rev-vdW-DF2 predicts that Mo/N-terminated β-Mo2N(001) with adsorbed Mo(NH2)(PF3) (remark: some starts fell apart, so it may be short-lived) has an adsorption-induced work function shift Δφ for a surface area of 1.08 nm² per adsorbate of 0.08 eV.
rev-vdW-DF2 predicts that Al(CH3CH(CH2)CH3)(Me-amd) adsorbed on Al-terminated NiAl(100) (Me-amd: N,N'-dimethylacetamidinate) has an adsorption-induced work function shift Δφ for a surface area of 1.49 nm² per adsorbate of -0.41 eV and a highest harmonic vibrational frequency of the adsorbate of 2999 cm^-1.
rev-vdW-DF2 predicts that AlCl3 adsorbed on Al/Ir-terminated IrAl(110) precovered with 3.9 Al per nm² (1.02 nm² cell) (remark: it may split as it lands) has a work-function difference between the surface with and without the adsorbate of 1.08 eV and a highest harmonic vibrational frequency of the adsorbate of 522 cm^-1.
rev-vdW-DF2 gives Al(CH3) on the Al-terminated (110) surface of Al3Ta precovered with 9.3 C/nm² (1.4 nm² cell) (remark: the surface itself rearranges; the layer rearranges into a lower form than its reference; the layer has a lower arrangement that the search missed; the search may have missed a lower arrangement of the layer; may include a further rebuilding of the surface) a work-function difference between the surface with and without the adsorbate of 0.16 eV and a highest harmonic vibrational frequency of the adsorbate of 3009 cm^-1.
r2SCAN+rVV10 gives H2 on an otherwise clean Al(111) surface (coverage 0.91 per nm², intact) a ΔΦ_ads of -0.01 eV.